Calculations on Mg on Al's site next to a vacancy of O in rhombohedral LaAlO3 [R-3c] with HSE06 (remark: a level of Mg_Al–v_O may be missing) yield a binding energy of the complex for Mg_Al (q = 0) + Va_O (q = +2) → (Mg_Al–Va_O) (q = +2) (> 0 is attractive) of 0.28 eV, a binding energy of the complex for Mg_Al (q = -1) + Va_O (q = +2) → (Mg_Al–Va_O) (q = +1) (> 0 is attractive) of 0.44 eV, a binding energy of the complex for Mg_Al (q = -1) + Va_O (q = +1) → (Mg_Al–Va_O) (q = 0) (> 0 is attractive) of 0.32 eV and a binding energy of the complex for Mg_Al (q = -1) + Va_O (q = 0) → (Mg_Al–Va_O) (q = -1) (> 0 is attractive) of 0.11 eV.